Within rev-vdW-DF2, silver chromium thiophosphate in P2/c (ε = +2.4% along [001], all other strain components zero) (remark: not the ground state) is found to have a magnetic moment of 0.30 μB per atom. Within OFR2, IrNi7 in Fm-3m is found to have a magnetic moment of 0.59 μB per atom. FePt2Ga in I4/mmm (-2% uniaxial strain along [001]) was studied in OFR2, where its magnetic moment equals 0.83 μB per atom. Within LDA, NbO8TiV2 in P2/m (at 7.5 GPa) is found to have a magnetic moment of 0.24 μB per atom. Within r2SCAN, CrPt in Pmma (-2% equibiaxial strain in (001)) is found to have a magnetic moment of 0.00 μB per atom. Within PBEsol, Co8PtRh in P4/m (+2% equibiaxial strain in (001)) is found to have a magnetic moment of 1.45 μB per atom. Within MS-PBEl, Co4CuSn5 in P4/mmm is found to have a magnetic moment of 0.35 μB per atom. Ca2NiO4 in I4/mmm (ferromagnetic) was studied in mBEEF, where its magnetic moment equals 0.00 μB per atom.